Computed values

Task: estimate the RPBE result for the Co5Ir2(3 1 -1) surface (space group C2/m, monoclinic).
Answer: E_ad of H using RPBE -0.49 eV, E_ad of S using RPBE -1.77 eV and RPBE adsorption energy of H relative to that of S 1.28 eV

Task: estimate the r2SCAN+rVV10 result for the (110) surface of β-PbO2 (space group P42/mnm).
Answer: surface energy 1.0 J m⁻²

Q: What does r2SCAN meta-GGA give for cubic double perovskite AlNbO6Sr2?
A: The bulk modulus K is 185 GPa.

Task: estimate the r2SCAN meta-GGA result for the CuS2Ti(11-20) surface (space group R3m, rhombohedral).
Answer: WF 4.7 eV

Q: What does r2SCAN+rVV10 give for GaOPSr (space group R3m, rhombohedral)?
A: The net spin moment is 0.0 μB/atom.

Q: What does r2SCAN meta-GGA give for AlO2Rb (space group Fd-3m, cubic)?
A: The bulk modulus K is 101 GPa.

Q: What does r2SCAN meta-GGA give for the Al5Hf2Ir5Os5Ti2Zr(1 1 0) surface (space group P4mm, tetragonal)?
A: The surface energy is 2.3 J m⁻².

Q: What does r2SCAN+rVV10 give for the BLa32Te23(1 0 0) surface (space group I-4, tetragonal)?
A: The WF is 3.1 eV.

Task: estimate the HSE06, on the structure from r2SCAN result for GdO4Ta (space group C2/c, monoclinic).
Answer: ion-clamped dielectric constant 4.16

Task: estimate the r2SCAN meta-GGA result for CdPt3 (space group Pm-3m, cubic).
Answer: mean atomic volume 16 Å^3/atom

Q: What does DD-r2SCANH with spin-orbit coupling give for Cd2F2S (space group P-3m1, trigonal)?
A: The calculated band-gap energy is 2.9 eV.

Task: estimate the HSE06 hybrid DFT result for SrCaBN2Cl (space group Pnma).
Answer: calculated band-gap energy 4.4 eV

Q: What does r2SCAN meta-GGA give for GdO12Sc2Y2Zr (space group P1, triclinic)?
A: The mean atomic volume is 12 Å^3/atom.

Q: What does r2SCAN meta-GGA give for the Co4Fe2Pt9Sc(1 1 2) surface (space group P4/mmm, tetragonal)?
A: The surface energy is 2.1 J m⁻².

Task: estimate the r2SCAN meta-GGA result for the AuC2Ga2Ti3(0001) surface (space group P63/mmc, hexagonal).
Answer: WF 4.3 eV

Task: estimate the HSE06 hybrid DFT result for Zn2SnS4 (space group I-4).
Answer: mean atomic volume 23 Å^3/atom